Simulation summary

melt-quenched amorphous InGaZnO₄ (quench rate 3 K/ps), In atom (bonded to 6 O at 2.04 to 2.37 Å), sample 1, generated by quenching, no defect introduced by r2SCAN with semicore states (remark: such values missed their lab check, which had only other elements; a learned potential made the glass; the sign means little, as η is near 1) => C_Q(¹¹⁵In) 167 MHz